DFT results

PBEsol gives an atomically thin sheet of Sb2Se2Te (biaxially strained in plane by +0.75%) (remark: doubtful) an electron affinity of 4.89 eV.

PBEsol predicts that an atomically thin sheet of BiSb3Se4Te2 (biaxially strained in plane by +1.6%) has an electron affinity of 5.05 eV.